Simulation summary

Formula & Symmetry & Method & Volume [Å³ per atom] \\
\hline
Al$_{3}$ZnHf$_{3}$Si$_{2}$ & P$\bar{6}$2m, No. 189 & PET-OMat-S (machine-learned potential) & 16.7 \\
MgRuGa & Pmmm & SevenNet-l3i5 (machine-learned potential) & 19.6 \\